Calculated properties

| crystal | symmetry | system | lab value | functional | remark | calculated band gap [eV] |
|---|---|---|---|---|---|---|
| Co | P6/mmm | (0001) surface, 3.2 Å film | bulk Co (phase not stated): band gap = 0 eV (a metal, no gap) | HSE06 hybrid DFT | - | 0.00 |
| BaSrTe2 | R3m | (11-20) surface, 7.0 Å film | - | PBEsol+D3(BJ) | - | 1.89 |
| CoCr₃ | - | slab model of the (001) surface, film thickness ~8 Å, {110}-oriented with respect to the parent cubic axes, Cu in place of the outermost Co | - | r2SCAN meta-GGA | doubtful | 0.00 |
| HgMgS₃Zn(1 0 0) | Imm2, orthorhombic | 7.9 Å slab | - | HSE12s | - | 2.57 |